Within HSE06 on r²SCAN geometries, an In atom (neighbours O at 2.11, 2.14, 2.23, 2.24, 2.28 and 2.35 Å; nearest metal Ga at 3.03 Å; 5.74 Å from the defect) at an O vacancy with one H 2.5 Å away (charge 0; as H on metal; the missing O was bonded to 2 In and 2 Zn; the metals nearest to the vacant site are In at 2.3 Å, Zn at 2.4 Å, Zn at 2.4 Å, In at 2.8 Å and Zn at 2.9 Å) in amorphous InGaZnO4 (remark: a learned potential made the glass; it may ionize in a larger cell; this form is never the stable one in HSE06) is found to have a s-orbital spin population in the atom's PAW sphere of 0.008 electrons, a p-projected spin density integrated over the atomic PAW sphere of 0.003 electrons and a d component of the site-projected spin magnetisation (PAW sphere) of 0.001 electrons.